{"formula": "In2LuAlSe6", "sg": "R3", "xc": "r2SCAN+SOC", "computed band gap [eV]": 1.13}
{"formula": "MoNi2Al", "sg": "P4/mmm, no. 123", "case": "applied [110]–[001] shear of +4.5%", "xc": "SCAN", "computed band gap [eV]": 0.00}
{"formula": "ordered CdSe0.125Te0.875", "sg": "P-4m2, no. 115", "xc": "GW (G0W0 from r2SCAN)", "computed band gap [eV]": 1.32}
{"formula": "LiMoOsIn", "sg": "F-43m, no. 216", "xc": "HSE12s", "computed band gap [eV]": 0.00}